{"formula": "gaseous Sn(hmds)2", "case": "name: bis(bis(trimethylsilyl)amido)tin", "xc": "ωB97M-V without VV10//ωB97X-D3(BJ)", "permanent dipole moment (PDM) [D]": 0.48}
{"formula": "gaseous Zr(CH3)F3", "xc": "ωB97X-D3(BJ)", "electric dipole magnitude [D]": 1.11}
{"formula": "gaseous MoF5, the monomer of Mo4F20", "case": "from the crystal with space group C2/m, 1 formula unit per primitive cell", "xc": "rev-vdW-DF2", "magnitude of the molecular dipole [D]": 0.63, "smallest harmonic vibrational wavenumber ν̃_min [cm^-1]": 71}
{"formula": "gaseous RuBr2(CO)", "case": "name: dibromo(carbonyl)ruthenium", "xc": "ωB97M-V without VV10//ωB97X-D3(BJ)", "permanent dipole moment (PDM) [D]": 0.03}
{"formula": "gaseous MnCp(CO)2(PMe3)", "xc": "PBE0-D3(BJ)", "dipole moment of the molecule, μ [D]": 4.18, "orbital energy of the HOMO [eV]": -5.88, "calculated HOMO–LUMO gap [eV]": 5.48, "E_ZPVE [kJ mol⁻¹]": 573.8, "standard-state entropy at 298 K [J/(mol K)]": 519, "strongest IR band position (harmonic) [cm^-1]": 1996}
{"formula": "gaseous TeCl(SMe)", "case": "name: chloro(methanethiolato)tellurium", "xc": "ωB97M-V without VV10//ωB97X-D3(BJ)", "permanent dipole moment (PDM) [D]": 2.39}
{"formula": "gaseous Ga2(dmae)2Cl4", "case": "from the crystal with space group P21/c, 2 formula units per primitive cell", "xc": "rev-vdW-DF2", "magnitude of the molecular dipole [D]": 1.62, "smallest harmonic vibrational wavenumber ν̃_min [cm^-1]": 26, "average Ga–Cl bond length [Å]": 2.201, "average Ga–O bond length [Å]": 1.975, "average Ga–N bond length [Å]": 2.194}
{"formula": "gaseous RhH(acac)(NH2)", "case": "acac: acetylacetonate", "xc": "ωB97X-D3(BJ)", "electric dipole magnitude [D]": 1.94}
{"formula": "gaseous Ca(acac)2", "case": "acac: acetylacetonato", "xc": "PBE0-D3(BJ)", "dipole moment of the molecule, μ [D]": 0.00, "orbital energy of the HOMO [eV]": -6.45, "calculated HOMO–LUMO gap [eV]": 5.26, "E_ZPVE [kJ mol⁻¹]": 589.2, "standard-state entropy at 298 K [J/(mol K)]": 569, "strongest IR band position (harmonic) [cm^-1]": 1650}
{"formula": "gaseous GeMeF3", "xc": "PBE0-D3(BJ)", "dipole moment of the molecule, μ [D]": 3.78, "orbital energy of the HOMO [eV]": -10.57, "calculated HOMO–LUMO gap [eV]": 9.73, "E_ZPVE [kJ mol⁻¹]": 115.6, "standard-state entropy at 298 K [J/(mol K)]": 335, "strongest IR band position (harmonic) [cm^-1]": 738}
{"formula": "an isolated pair of neutral S and Sb atoms", "case": "lowest electronic state found, positive if the Sb end is positive", "xc": "scalar-relativistic r2SCAN", "dipole moment at R = 0.25 Å [D]": 3.18, "dipole moment at R = 0.3 Å [D]": 4.11, "dipole moment at R = 0.35 Å [D]": -0.40, "dipole moment at R = 0.4 Å [D]": -2.80, "dipole moment at R = 0.45 Å [D]": -2.76, "dipole moment at R = 0.5 Å [D]": -2.07}
{"formula": "gaseous Ga(C3H9As)Br3 (C3H9As has SMILES C[As](C)C)", "case": "from the crystal with space group P21/m, 2 formula units per primitive cell", "xc": "rev-vdW-DF2", "magnitude of the molecular dipole [D]": 7.83, "smallest harmonic vibrational wavenumber ν̃_min [cm^-1]": 19, "average Ga–Br bond length [Å]": 2.331, "average Ga–As bond length [Å]": 2.497}
{"formula": "neutral K atom interacting with a neutral Cr atom in vacuum", "case": "lowest state found, positive when the dipole vector (− to +) points toward Cr", "xc": "scalar-relativistic r2SCAN", "dipole moment at R = 0.2 Å [D]": -2.06, "dipole moment at R = 0.25 Å [D]": -3.35, "dipole moment at R = 0.3 Å [D]": -3.75, "dipole moment at R = 0.35 Å [D]": -2.70, "dipole moment at R = 0.4 Å [D]": -1.47, "dipole moment at R = 0.45 Å [D]": -1.17}
{"formula": "gaseous GeMe(NMe2)", "case": "name: (dimethylamido)(methyl)germanium", "xc": "ωB97M-V without VV10//ωB97X-D3(BJ)", "permanent dipole moment (PDM) [D]": 1.23}
{"formula": "neutral Sc atom interacting with a neutral Os atom in vacuum", "case": "lowest state found, positive when the dipole vector (− to +) points toward Os", "xc": "scalar-relativistic r2SCAN", "dipole moment at R = 0.7 Å [D]": -2.06, "dipole moment at R = 0.8 Å [D]": -1.54, "dipole moment at R = 0.9 Å [D]": -1.67, "dipole moment at R = 1 Å [D]": -2.27, "dipole moment at R = 1.1 Å [D]": -3.03, "dipole moment at R = 1.2 Å [D]": -3.74}
{"formula": "gaseous ZnCl2(NMe3)", "xc": "PBE0-D3(BJ)", "dipole moment of the molecule, μ [D]": 6.36, "orbital energy of the HOMO [eV]": -8.01, "calculated HOMO–LUMO gap [eV]": 7.32, "E_ZPVE [kJ mol⁻¹]": 330.0, "standard-state entropy at 298 K [J/(mol K)]": 427, "strongest IR band position (harmonic) [cm^-1]": 3026}
{"formula": "gaseous Co(NH2)", "case": "name: amidocobalt", "xc": "ωB97M-V without VV10//ωB97X-D3(BJ)", "remark": "spin-contaminated", "permanent dipole moment (PDM) [D]": 2.29}
{"formula": "gaseous Hf(OC6H5)(CH3)Cp2", "xc": "ωB97X-D3(BJ)", "electric dipole magnitude [D]": 2.47}
{"formula": "an isolated pair of neutral Na and Au atoms", "case": "lowest electronic state found, positive if the Au end is positive", "xc": "scalar-relativistic r2SCAN", "dipole moment at R = 2 Å [D]": -5.71, "dipole moment at R = 2.2 Å [D]": -6.22}
{"formula": "neutral He atom interacting with a neutral Rh atom in vacuum", "case": "lowest state found, positive when the dipole vector (− to +) points toward Rh", "xc": "scalar-relativistic r2SCAN", "dipole moment at R = 0.07 Å [D]": 0.60, "dipole moment at R = 0.1 Å [D]": 0.67, "dipole moment at R = 0.125 Å [D]": 0.71, "dipole moment at R = 0.15 Å [D]": 0.73, "dipole moment at R = 0.2 Å [D]": 0.74, "dipole moment at R = 0.25 Å [D]": 0.82}
{"formula": "gaseous Fe(CO)4(NCMe)", "case": "name: (acetonitrile)tetracarbonyliron", "xc": "ωB97M-V without VV10//ωB97X-D3(BJ)", "permanent dipole moment (PDM) [D]": 7.05}
{"formula": "gaseous Rh(C7H9O2)3 (C7H9O2 has SMILES CC(=O)C1=C([O-])CCC1)", "case": "from the crystal with space group P21/c, 4 formula units per primitive cell, hypothetical packing copied from the Al analogue", "xc": "rev-vdW-DF2", "magnitude of the molecular dipole [D]": 0.25, "average Rh–O bond length [Å]": 2.008}
{"formula": "neutral B atom interacting with a neutral Na atom in vacuum", "case": "lowest state found, positive when the dipole vector (− to +) points toward Na", "xc": "scalar-relativistic r2SCAN", "dipole moment at R = 0.05 Å [D]": -0.41, "dipole moment at R = 0.07 Å [D]": -0.78, "dipole moment at R = 0.1 Å [D]": -1.35, "dipole moment at R = 0.125 Å [D]": -1.75, "dipole moment at R = 0.15 Å [D]": -2.07, "dipole moment at R = 0.2 Å [D]": -2.50}
{"formula": "gaseous In(NH2)2(NMe2)", "xc": "PBE0-D3(BJ)", "dipole moment of the molecule, μ [D]": 1.94, "orbital energy of the HOMO [eV]": -5.78, "calculated HOMO–LUMO gap [eV]": 4.74, "E_ZPVE [kJ mol⁻¹]": 343.6, "standard-state entropy at 298 K [J/(mol K)]": 424, "strongest IR band position (harmonic) [cm^-1]": 2955}